First-principles data

Formula	Case	Theory	Remark	Result
isolated neutral Li–Ne diatomic system	lowest-energy state found, with respect to the isolated atoms	scalar-relativistic ωB97M-V	not checked against measurements	interaction potential at an internuclear distance of 2 Å 0.229 eV; interaction potential at an internuclear distance of 2.2 Å 0.174 eV; interaction potential at an internuclear distance of 2.4 Å 0.135 eV; interaction potential at an internuclear distance of 2.6 Å 0.103 eV; interaction potential at an internuclear distance of 2.8 Å 0.076 eV
isolated neutral Ne–Mn diatomic system	lowest-energy state found, with respect to the isolated atoms	scalar-relativistic r2SCAN	not checked against measurements	interaction potential at an internuclear distance of 0.9 Å 71.56 eV; interaction potential at an internuclear distance of 1 Å 46.21 eV; interaction potential at an internuclear distance of 1.1 Å 29.49 eV; interaction potential at an internuclear distance of 1.2 Å 18.91 eV; interaction potential at an internuclear distance of 1.3 Å 12.40 eV; interaction potential at an internuclear distance of 1.4 Å 7.887 eV
isolated neutral H–Al diatomic system	lowest-energy state found, with respect to the isolated atoms	scalar-relativistic LDA	not checked against measurements	interaction potential at an internuclear distance of 1.2 Å -1.245 eV; interaction potential at an internuclear distance of 1.3 Å -2.243 eV
isolated neutral B–Hf diatomic system	lowest-energy state found, with respect to the isolated atoms	scalar-relativistic LDA	not checked against measurements	interaction potential at an internuclear distance of 0.15 Å 10609.4 eV; interaction potential at an internuclear distance of 0.2 Å 5841.2 eV; interaction potential at an internuclear distance of 0.25 Å 3537.2 eV; interaction potential at an internuclear distance of 0.3 Å 2299.2 eV; interaction potential at an internuclear distance of 0.35 Å 1557.7 eV; interaction potential at an internuclear distance of 0.4 Å 1081.5 eV
an isolated pair of neutral C and Sc atoms	lowest electronic state found, relative to the separate atoms	scalar-relativistic MP2	not checked against measurements	interaction potential at an internuclear distance of 0.1 Å 9322.1 eV; interaction potential at an internuclear distance of 0.125 Å 6552.1 eV; interaction potential at an internuclear distance of 0.15 Å 4842.0 eV; interaction potential at an internuclear distance of 0.2 Å 2872.4 eV; interaction potential at an internuclear distance of 0.25 Å 1811.1 eV; interaction potential at an internuclear distance of 0.3 Å 1197.6 eV
isolated neutral Ge–Ag diatomic system	lowest-energy state found, with respect to the isolated atoms	scalar-relativistic PBE0	not checked against measurements	interaction potential at an internuclear distance of 0.3 Å 9302.3 eV; interaction potential at an internuclear distance of 0.35 Å 6216.3 eV; interaction potential at an internuclear distance of 0.4 Å 4353.9 eV; interaction potential at an internuclear distance of 0.45 Å 3132.6 eV; interaction potential at an internuclear distance of 0.5 Å 2228.3 eV; interaction potential at an internuclear distance of 0.6 Å 1192.5 eV
isolated neutral Li–Zr diatomic system	lowest-energy state found, with respect to the isolated atoms	scalar-relativistic Hartree-Fock	not checked against measurements	interaction potential at an internuclear distance of 1.4 Å 7.244 eV; interaction potential at an internuclear distance of 1.5 Å 5.234 eV; interaction potential at an internuclear distance of 1.6 Å 3.879 eV; interaction potential at an internuclear distance of 1.8 Å 2.197 eV; interaction potential at an internuclear distance of 2 Å 1.197 eV; interaction potential at an internuclear distance of 2.2 Å 0.586 eV
isolated neutral Br–Sr diatomic system	lowest-energy state found, with respect to the isolated atoms	scalar-relativistic LDA	not checked against measurements	interaction potential at an internuclear distance of 0.3 Å 8455.0 eV; interaction potential at an internuclear distance of 0.35 Å 5712.7 eV; interaction potential at an internuclear distance of 0.4 Å 3951.4 eV; interaction potential at an internuclear distance of 0.45 Å 2840.7 eV; interaction potential at an internuclear distance of 0.5 Å 2117.8 eV; interaction potential at an internuclear distance of 0.6 Å 1143.7 eV
isolated neutral Hf–Bi diatomic system	lowest-energy state found, with respect to the isolated atoms	scalar-relativistic r2SCAN	not checked against measurements	interaction potential at an internuclear distance of 0.45 Å 7882.3 eV; interaction potential at an internuclear distance of 0.5 Å 5495.9 eV; interaction potential at an internuclear distance of 0.6 Å 2827.3 eV; interaction potential at an internuclear distance of 0.7 Å 1571.8 eV; interaction potential at an internuclear distance of 0.8 Å 914.6 eV; interaction potential at an internuclear distance of 0.9 Å 553.1 eV
an isolated pair of neutral Ru and I atoms	lowest electronic state found, relative to the separate atoms	scalar-relativistic PBE0	not checked against measurements	interaction potential at an internuclear distance of 0.35 Å 8833.5 eV; interaction potential at an internuclear distance of 0.4 Å 6094.4 eV; interaction potential at an internuclear distance of 0.45 Å 4402.8 eV; interaction potential at an internuclear distance of 0.5 Å 3276.9 eV; interaction potential at an internuclear distance of 0.6 Å 1871.0 eV; interaction potential at an internuclear distance of 0.7 Å 1079.0 eV
isolated neutral Ca–Mo diatomic system	lowest-energy state found, with respect to the isolated atoms	scalar-relativistic PBE0	not checked against measurements	interaction potential at an internuclear distance of 0.6 Å 855.2 eV; interaction potential at an internuclear distance of 0.7 Å 517.0 eV; interaction potential at an internuclear distance of 0.8 Å 311.2 eV; interaction potential at an internuclear distance of 0.9 Å 189.3 eV; interaction potential at an internuclear distance of 1 Å 120.1 eV; interaction potential at an internuclear distance of 1.1 Å 77.41 eV
isolated neutral He–Os diatomic system	lowest-energy state found, with respect to the isolated atoms	scalar-relativistic r2SCAN	not checked against measurements	interaction potential at an internuclear distance of 0.35 Å 688.0 eV; interaction potential at an internuclear distance of 0.4 Å 485.5 eV; interaction potential at an internuclear distance of 0.45 Å 349.0 eV; interaction potential at an internuclear distance of 0.5 Å 254.7 eV
isolated neutral C–Y diatomic system	lowest-energy state found, with respect to the isolated atoms	scalar-relativistic MP2	not checked against measurements	interaction potential at an internuclear distance of 0.125 Å 10892.0 eV; interaction potential at an internuclear distance of 0.15 Å 7855.7 eV; interaction potential at an internuclear distance of 0.2 Å 4570.0 eV; interaction potential at an internuclear distance of 0.25 Å 2966.0 eV; interaction potential at an internuclear distance of 0.3 Å 2000.6 eV; interaction potential at an internuclear distance of 0.35 Å 1373.9 eV
an isolated pair of neutral Cs atoms	lowest electronic state found, relative to the separate atoms	scalar-relativistic LDA	not checked against measurements	interaction potential at an internuclear distance of 0.8 Å 816.0 eV; interaction potential at an internuclear distance of 0.9 Å 531.2 eV; interaction potential at an internuclear distance of 1 Å 355.4 eV; interaction potential at an internuclear distance of 1.1 Å 246.8 eV; interaction potential at an internuclear distance of 1.2 Å 176.3 eV; interaction potential at an internuclear distance of 1.3 Å 128.4 eV
an isolated pair of neutral Tl atoms	lowest electronic state found, relative to the separate atoms	scalar-relativistic LDA	not checked against measurements	interaction potential at an internuclear distance of 1 Å 410.8 eV; interaction potential at an internuclear distance of 1.1 Å 264.4 eV
an isolated pair of neutral V and As atoms	lowest electronic state found, relative to the separate atoms	scalar-relativistic MP2	not checked against measurements	interaction potential at an internuclear distance of 0.25 Å 8148.0 eV; interaction potential at an internuclear distance of 0.3 Å 5298.6 eV; interaction potential at an internuclear distance of 0.35 Å 3651.2 eV; interaction potential at an internuclear distance of 0.4 Å 2561.9 eV; interaction potential at an internuclear distance of 0.45 Å 1776.8 eV; interaction potential at an internuclear distance of 0.5 Å 1264.7 eV